- HCOOH* → COOH* + H* on acac-precovered Ir(111) (3.1 acac/nm²), 1.61 nm² cell, acac: acetylacetonate: optB88-vdW//rev-vdW-DF2 (remark: the same calculation in rev-vdW-DF2 missed its lab check on clean surfaces' barriers; the layer rearranges into a lower form than its reference; the layer has a lower arrangement that the search missed; counts from the reactant's rearranged layer; the top may be too high, as its layer is in a higher form than the reactant's; the search may have missed a lower arrangement of the layer) reaction barrier measured from the adsorbed reactant 0.92 eV
- InAlP2 (P-4m2) with Mg on 6.25% of the In sites (6.8×10²⁰ cm⁻³), ordered alloy, periodic array of neutral dopants, at the undoped r2SCAN lattice, no spin-orbit coupling: HSE06 on r²SCAN geometries (remark: not checked against measurements) distance of the Fermi level below the top of the valence band when as many holes are added to the undoped host's rigid bands 0.219 eV, Fermi-level DOS of the undoped crystal in the rigid-band approximation (RBA) at the same hole density p 6.5e+21 per eV per cm³
- monoclinic HfO2 [P21/c, no. 14], Fe(i) defect, spin magnetic moments of 3 and 2 μB in charge states +1 and 0, respectively: HISS + one-dimensional multiphonon theory with HSE06 coupling (remark: one vibration describes it poorly; from an extrapolated curve; near or past the s-wave limit, so it only shows fast capture; such values missed their lab check badly, and real capture can be far faster) direct multiphonon-emission cross section for conduction-band electron capture at 300 K, q = +1 2.7e-13 cm²
- amorphous InGaZnO4 with a surface OH density of 6.9 nm⁻², O atom (in a molecule with no bond to the surface; bonded to H and O; donating an H bond to O; one of 2 alike) of intact adsorbed H2O2, θ = 0.86 nm⁻²: r²SCAN ΔSCF on r²SCAN+rVV10 geometries (remark: not checked against measurements; one small patch, and a learned potential made the glass; the surface is metastable, as it has a lower form; less sure, as electrons probably drifted into a level that the hole pulls down) O 1s core-level shift with respect to O bound to H and another O in gaseous H2O2 -3.04 eV, final-state contribution to the O 1s core-level shift vs. gas-phase H2O2 O bonded to H and O -2.53 eV
- H interstitial in amorphous In-Ta-O (In:Ta = 5:1), site-averaged: HSE06 (relaxed in HSE06) + transition-state theory with r²SCAN prefactors (remark: a learned potential made the glass; not checked against measurements; in r2SCAN it would probably ionise first at most sites) base-10 logarithm of the transition-state-theory rate (per second) of the lowest-barrier H hop between metal neighbors, q = -1, 100 °C 0.1, base-10 logarithm of the transition-state-theory rate (per second) of the lowest-barrier H hop between metal neighbors, q = -1, 250 °C 3.9, base-10 logarithm of the transition-state-theory rate (per second) of the lowest-barrier H hop between metal neighbors, q = -1, 400 °C 6.0
- thermal ALD of ScSi on Sc/Si-terminated ScSi(010) (axes c < a < b) from ScCp2Cl, then Si3H8, doses: 10 Pa for 2 s then 100 Pa for 10 s, with 5 s purges: a mean-field microkinetic model on optB88-vdW//rev-vdW-DF2 (worse than guessing on published processes) (remark: this model missed its lab check; the model has no silicide that is richer in Si; the model has no sink for the precursor's carbon, so any that stays limits growth; no growth of ScSi; that may be false, as this functional puts deposition too far uphill) net per-cycle Sc growth at 100 °C 0.00 atoms/nm²
- aluminum nitride (AlN), (Ge(Al) + V(N)) complex, spin magnetic moments of 0 and 1 μB in charge states 0 and -1, respectively, metastable in charge state 0: r²SCAN + one-dimensional multiphonon theory with HSE06 coupling (remark: one charge is never the lowest (negative U); from an extrapolated curve; other routes probably dominate; such values missed their lab check badly, and real capture can be far faster) direct multiphonon-emission cross section for conduction-band electron capture at 300 K, q = 0 1.6e-17 cm²
- the aqueous cleavage of the Ge-H bond of GeH2(GeH3)-H (a cluster model of germanium) by water (helped by NH3), 3 further explicit waters, etchant at 1 mol/L, direct path with no adduct: LC-ωPBE-D3(BJ)/SMD//B3LYP-D4 (remark: this method missed its lab check; the change with temperature is unreliable; ωB97M-V's barriers for Ge and SiGe are far above those from measured etch rates) log10 of the per-bond transition state theory rate in s⁻¹ at 80 °C in 1 M etchant -10.3
- F- and NH-containing amorphous Si3N4 after atomic rearrangement, one impact of a neutral 5 eV O atom, incidence normal to the surface, impact site 0.1 Å from the uppermost Si atom, passing 0.69 Å from F sitting 0.6 Å above the top and 0.10 Å from Si sitting 0.8 Å below the top, target at 0 K, taken at the strongest force on the projectile: r²SCAN molecular dynamics (remark: the total energy wasn't well conserved; one trajectory, not a mean; a learned potential made the glass) projectile kinetic energy 0.95 eV
- non-crystalline Ga2O3, Ga atom (bonded to 5 O; 3.57 Å from the defect) at an O vacancy (charge +2; the missing O was bonded to 3 Ga; nearest metals Ga at 1.6 Å, Ga at 2.5 Å, Ga at 2.7 Å, Ga at 3.2 Å and Ga at 3.3 Å): r²SCAN (remark: such values missed their lab check; a learned potential made the glass) ⁷¹Ga quadrupole coupling constant (C_Q) 24.5 MHz, electric field gradient asymmetry parameter 0.70
- amorphous In-Ga-Zn-O (In:Ga:Zn = 1:3:2), O atom (of those within 4 Å) whose 1s level changes most at an O vacancy (charge 0): LAK with a full core hole on r²SCAN geometries (remark: such values missed their lab check; a learned potential made the glass; some sites include a lasting rearrangement of the glass) O K-edge XAS onset energy averaged over the 4 sites coordinated by 1 In, 2 Ga and 1 Zn (at a cross section of 0.25 Mb, broadened by 1 eV, aligned to the experimental ZnO peak) 532.17 eV, O K-edge XAS onset energy averaged over the 3 sites coordinated by 1 In, 1 Ga and 1 Zn (at a cross section of 0.25 Mb, broadened by 1 eV, aligned to the experimental ZnO peak) 531.92 eV, centre of gravity of the oxygen K-edge absorption spectrum over 528–548 eV, with 1 eV broadening and calibration to the measured peak of ZnO, averaged across 32 sites 538.64 eV, min E_centroid across 32 sites for O K-edge XAS (528–548 eV, 1 eV broadening, calibrated on the measured ZnO peak) 538.25 eV, O K-edge absorption centroid (528–548 eV, 1 eV broadening, calibrated to the measured ZnO peak, maximum over 32 sites) 539.14 eV
- amorphous In-Zn oxide (In:Zn = 1:2), In atom (bonded to 6 O at 2.13 to 2.42 Å), defect-free, quenched sample 7: r²SCAN with semicore states (remark: such values missed their lab check, which had only other elements; a learned potential made the glass; the sign means little, as η is near 1) ¹¹⁵In nuclear quadrupole coupling constant (C_Q) -199 MHz
- gas-phase reaction Hf(CH3O)(MeCp)2(CH3) + HOSiH2OSiH2OH → Hf(OSiH2OSiH2OH)(CH3O)(MeCp)(CH3) + MeCpH, path: direct proton transfer from the second OH; second reactant: a molecular model of a pair of neighbouring silanols; surface modeled: silica; MeCpH: 1-methylcyclopentadiene: transition-state theory with Eckart tunneling on ωB97M-V//ωB97X-D3(BJ) (remark: not checked against measurements; part of the path wasn't followed, so the barrier may be higher) log10 rate constant (cm3 molecule-1 s-1, 100 °C, high-P limit) -21.5, log10 rate constant (cm3 molecule-1 s-1, 200 °C, high-P limit) -20.6, log10 rate constant (cm3 molecule-1 s-1, 300 °C, high-P limit) -20.1, log10 rate constant (cm3 molecule-1 s-1, 400 °C, high-P limit) -19.6
- amorphous In-Ga oxide (In:Ga = 1:2), Ga atom (bonded to 4 O; to 5 O without the defect; 2.58 Å from the defect) at an O vacancy (charge +2; the missing O was bonded to 1 In and 2 Ga; nearest metals In at 2.4 Å, Ga at 2.5 Å, Ga at 2.6 Å, Ga at 2.8 Å and Ga at 3.2 Å): r²SCAN (remark: not checked against measurements; a learned potential made the glass; includes a lasting rearrangement of the glass; without the cell's charged background, about 0.2 eV higher per unit of positive charge; with the core hole its sign may differ) initial-state ΔBE(Ga 1s) vs. the Ga mean in the defect-free film -0.04 eV, initial-state contribution to the Ga 1s binding energy shift, referenced to the same atom with no defect present -0.07 eV
- cation-anion co-doped Hf0.5Zr0.5O2 (La on 3.12% of metal sites, F on 1.56% of anion sites) in the antipolar orthorhombic Pbca phase, fully relaxed, single Zr16Hf15LaO63F SQS: LDA (remark: not checked against measurements) smallest pseudocubic lattice constant 4.993 Å, b_pc (a_pc ≤ b_pc ≤ c_pc) 5.040 Å, longest edge of the pseudocubic cell 5.206 Å
- cubic diamond (C), Ag(C) defect, charge +2, spin 1/2, about C3v symmetry, nucleus: C with 3 C at 1.49 Å and 1 Ag at 1.89 Å, with the most spin: DD-PBE0 on HSE06 geometries ¹³C isotropic hyperfine parameter a_iso 65.0 MHz, b(¹³C) (where A∥ = a + 2b) 57.7 MHz, site spin magnetisation (Voronoi-cell integration) 0.457 electrons
- clean InAs(001)-β2(2×4), reaction Si2H6(g) → SiH3* + SiH3* (dissociative adsorption) at the two atoms of one dimer (bare As and bare As), the dimer is a top one, 2.96 nm² cell: r²SCAN+rVV10 TS bond distance Si-As, shorter of the two bonds formed in the reaction 2.38 Å, distance between Si and As at the transition state, the longer of two bonds the reaction forms 2.87 Å, TS bond length of the Si–Si bond that is cleaved 2.85 Å, minimum possible magnitude of the imaginary frequency at the saddle point 181 cm-1
- the reaction Al(CH3)2Cl* → Al(CH3)2* + Cl* on Al/Ir-terminated IrAl(110) precovered with 9.8 F per nm², 1.02 nm² cell: harmonic transition-state theory on optB88-vdW//rev-vdW-DF2 (remark: the same calculation in rev-vdW-DF2 missed its lab check on clean surfaces' barriers; the surface itself rearranges; the layer rearranges into a higher form than its reference, and a lower one may exist; an adsorbed state may be short-lived; it may split as it lands; the layer has a lower arrangement that the search missed; the saddle has no imaginary mode on a rigid slab; the search may have missed a lower arrangement of the layer; may include a further rebuilding of the surface; may be too fast, as any rise to the separated fragments isn't counted) base-10 logarithm of the forward reaction rate constant in s⁻¹ at 200 °C 11.7, base-10 logarithm of the forward reaction rate constant in s⁻¹ at 300 °C 11.8, base-10 logarithm of the forward reaction rate constant in s⁻¹ at 400 °C 11.8
- monoclinic ZrO2 [P21/c], Pd on Zr's site, net spin 1 μB at charge -1 and 0 μB at charge -2, in a metastable form at charge -1: DD-r²SCAN (remark: the carrier changes its orbital on the way; such barriers missed their lab check, and real ones can be far lower) ΔE_b for e⁻ capture (Marcus), initial charge state -1 1.28 eV
- cyclo[C(CO)CHCHCHCH] adsorbed on Rh(100): detailed balance with unit sticking on RPBE//rev-vdW-DF2 (remark: the same calculation in rev-vdW-DF2 missed its lab check on binding energies) log₁₀ of the desorption rate coefficient in s⁻¹ at 200 °C -5.2, log₁₀ of the desorption rate coefficient in s⁻¹ at 300 °C -1.1, log₁₀ of the desorption rate coefficient in s⁻¹ at 400 °C 1.8
- Si-rich hydrogenated amorphous silicon nitride (a-SiN:H, 13 at.% H, Si52N56H16 supercell), reaction Si-H + NH3 → Si-NH2 + H2 of one molecule with one Si-H bond, at one 1.48 Å bond picked as typical, with the attacked Si bonded to H at 1.48, N at 1.75, N at 1.77 and Si at 2.41 Å, and the leaving H to 1 Si: PBE0-D3(BJ) on r²SCAN+rVV10 geometries (remark: barely checked against measurements; the glass is a bond-switching model; probably about 0.2 eV too low, to judge by coupled cluster on molecules) TS energy (relative to the isolated molecule and bare glass) 1.40 eV
- zinc-blende ZnS [F-43m], Na on Zn's site next to a vacancy of S, charge +1, atom: Na with 3 S at 2.63 Å, part of the defect: HSE06 ΔSCF on r²SCAN geometries (remark: such values missed their lab check, which had only other elements) ΔE_B(Na 1s) relative to Na_Zn (q = -1) 2.56 eV
- (La, V):ZrO2, antipolar orthorhombic Pbca, La/(all cations) = 6.25%, V/(all cations) = 6.25%, fully relaxed, single Zr28La2V2O64 SQS: HSE06 on r²SCAN+rVV10 geometries (remark: not checked against measurements) calculated bandgap (counting any defect levels) 3.03 eV
- the transition state of the gas-phase oxidative addition Mo(C6H6)(CO)2 + CH3CH2I → Mo(C2H5)(C6H6)I(CO)2, singlet path: ωB97X-D3(BJ) absolute value of the imaginary frequency 489 cm-1, Hirshfeld charge of the first reactant fragment -0.02 e
- amorphous In-Ga-Zn-O (In:Ga:Zn = 1:1:4), Zn atom (bonded to 4 O; 3.44 Å from the defect) at interstitial H (charge -1; as a hydroxyl; nearest metals Zn at 2.5 Å, In at 2.6 Å, Zn at 2.9 Å, In at 2.9 Å and Zn at 3.4 Å): LAK on r²SCAN geometries (remark: such values missed their lab check; a learned potential made the glass; metals trap two of the electrons, and in HSE06 such forms are almost never as stable as charge +1; includes a lasting rearrangement of the glass; the sign means little, as η is near 1) C_Q(⁶⁷Zn) -20.1 MHz
- ScAl [Pm-3m], dissolved K, rich limits set by the pure elements or spontaneous vacancies, ignoring other compounds: PBEsol on r²SCAN geometries (remark: the same calculation in r2SCAN missed its lab check; this route is in doubt) equilibrium activation energy for diffusion by the Al vacancy mechanism, relative to its most stable site (Sc-rich limit) 3.19 eV, Al-rich equilibrium activation enthalpy of diffusion via V_Al, with its most stable site as the zero of energy 5.99 eV
- reaction Ru(acac)3* + O* → Ru(CH3C(O)CHC(CH2)O)(acac)2* + OH* on Ru(0001) precovered with 5.0 O per nm², 1.59 nm² cell, acac: acetylacetonate: optB88-vdW//rev-vdW-DF2 (remark: the same calculation in rev-vdW-DF2 missed its lab check on clean surfaces' barriers; the clean surface's cell may differ in width) transition-state destabilisation relative to the clean surface, both energies referenced to the gas (positive = less stable) 0.98 eV
- the aqueous oxidation of the Si-Ge bond of Si(OH)3-GeH3 (a cluster model of SiGe) by H2O2 with HF, 3 further explicit waters, etchant at 1 mol/L, its parts already together, multistep oxidation: r²SCAN-D4/SMD//B3LYP-D4 (remark: this method missed its lab check; ωB97M-V's barriers for Ge and SiGe are far above those from measured etch rates) ΔG‡(25 °C, largest rise from reactants or any earlier minimum) 53.7 kJ mol⁻¹, lg(k/s⁻¹) per bond from Eyring theory at 25 °C and c(preassociated etchant) = 1 mol/L 3.4
- (001)-oriented polar orthorhombic HfO2 (space group Pca2_1) between short-circuited titanium-terminated TiN(111) electrodes, 8 cation planes thick, rock-salt TiN strained to fit the film, abrupt single-domain model, polarization counted from cubic fluorite, with 1/2 O removed and 1/2 F added for each outermost cation at its top interface, polarized toward the top interface, planes counted from the interface that the polarization points away from: r²SCAN+rVV10 (remark: not checked against measurements) layer-resolved density of states at E_F for cation layer 1 0.24 per eV per cation, layer-resolved density of states at E_F for cation layer 2 0.011 per eV per cation, layer-resolved density of states at E_F for cation layer 3 0.0014 per eV per cation, layer-resolved density of states at E_F for cation layer 4 0.00014 per eV per cation, layer-resolved density of states at E_F for cation layer 5 0.00024 per eV per cation, layer-resolved density of states at E_F for cation layer 6 0.0033 per eV per cation
- the reaction Al(Me-amd)Cl2* → Al(Me-amd)Cl* + Cl* on Al/Cu-terminated θ-CuAl2(101), Me-amd: N,N'-dimethylacetamidinate: harmonic transition-state theory on optB88-vdW//rev-vdW-DF2 (remark: the same calculation in rev-vdW-DF2 missed its lab check on barriers; an earlier saddle may be higher; no saddle was found on the path) base-10 logarithm of the forward reaction rate constant in s⁻¹ at 200 °C 12.6, base-10 logarithm of the forward reaction rate constant in s⁻¹ at 300 °C 12.9, base-10 logarithm of the forward reaction rate constant in s⁻¹ at 400 °C 13.1, log10 of the site-normalized backward rate constant in s⁻¹ at unit coverages, 300 °C 13.1, log10 of the probability of reaction per surface impingement from the gas at 300 °C 0.0
- an N vacancy near the interface of SiO2 on Si3N4, 1.8 Å into the amorphous Si3N4 from interface 1: HISS (remark: one site in one model; the defect moves or rebonds away from this site; the same calculation in HSE06 missed its lab check) +1/-1 trap level above the valence band edge of amorphous Si3N4 3.01 eV
- Ru(CO)3(ads) → Ru(CO)2(ads) + CO(ads) on mixed-terminated (Al/Ru) RuAl(110): rev-vdW-DF2 (remark: this method puts whole depositions too far uphill) energy of reaction with all species adsorbed separately -0.23 eV